Calculated properties

Compound & Space group & Case & Method & Calculated band gap once filled with Li [eV] \\
\hline
NiTc2O8 & #198 & - & r2SCAN+U & 0.17 \\
K4HgMo3O12 & #15 & element: Li & r²SCAN & 3.82 \\
Sr2MgMoO6 & #87 & element: Li & r²SCAN & 1.38 \\